| Compound | Symmetry | Theory | Energy below which phonons contribute half of the electrical resistivity at 77 K [meV] |
|---|---|---|---|
| La8As4Se3S | R-3m | DFT-r2SCAN | 14 |
| Y2RuIrIn | Imm2 | PBEsol with spin–orbit coupling | 11 |
| LaPdSb2 | P4/nmm | PBEsol with spin–orbit coupling | 3.8 |
| NiPd3Si4 | P21/m | DFT-r2SCAN | 14 |
| Cu7Ag | P4/mmm | DFT-r2SCAN | 15 |
| anti-CdI2-type disilver fluoride | - | DFT-r2SCAN | 10 |
| pentamagnesium digallide (Mg5Ga2) | Ibam | DFT-r2SCAN | 12 |
| Pt5SnP | P4/mmm | PBEsol with spin–orbit coupling | 7.2 |